We ran r2SCAN+rVV10 on caesium hydride (#221) and found that its density is 4.17 g/cm³, its energy above competing phases is -80 meV/atom and its cohesive energy is 1.86 eV/atom. Experimentally, CsH (Fm-3m) has a cohesive energy of 82 kcal/mol (atomization energy per formula unit). Experimentally, CsH (cubic, Fm-3m) has a density of 3.41 g/cm³.

When sodium iodate (#161) is calculated with r2SCAN, for one domain at 0 K, the size of the longitudinal piezoelectric coefficient d along c is 24.3 pC/N.

When samarium manganite (#62) is calculated with r2SCAN meta-GGA, the mean electron effective mass is 1.38 electron masses.

We ran r2SCAN meta-GGA on LuCsO2 (#46) and found that its density is 6.21 g/cm³, its energy above competing phases is 23 meV/atom and its cohesive energy is 5.52 eV/atom. Measurements on LuCsO2 (phase not stated) find a density of 7.8 g/cm³.

We ran rev-vdW-DF2 on TlI (Cmcm) and found that its exfoliation energy is 19.2 meV/Å².

When TlSb5S8 (#7) is calculated with r2SCAN+rVV10, the net magnetic moment is 0.0 μB per atom.

When HgBr (P-3m1) is calculated with r2SCAN+rVV10, the mean electron effective mass is 0.23 electron masses.

We ran r2SCAN meta-GGA on PtMgGe (#62) and found that its volume is 17 Å³ per atom.

When OsRuLu4 (#65) is calculated with r2SCAN meta-GGA, the volume is 23 Å³ per atom.

We ran r2SCAN meta-GGA on BiCdLi (#216) and found that its formation energy is -0.3 eV per atom.

When ScZr3S6 (C2/m) is calculated with r2SCAN meta-GGA, the share of sunlight that a flat surface absorbs is 59 % and the transmittance of daylight through a film 200 nm thick is 2 %.

When SnCuHoCl6 (#143) is calculated with r2SCAN meta-GGA, the static dielectric constant is 12.

When sodium tetrachlorobismuthate (#2) is calculated with r2SCAN meta-GGA, the volume is 27 Å³ per atom.

We ran r2SCAN+rVV10 on PtK2As2 (#63) and found that its energy above competing phases is 14 meV/atom.

We ran HSE06 hybrid DFT on calcite-type aluminium orthoborate and found that its theoretical least direct gap is 8.06 eV.

When LiAsH2 (#113) is calculated with r2SCAN+rVV10, the net magnetic moment is 0.0 μB per atom.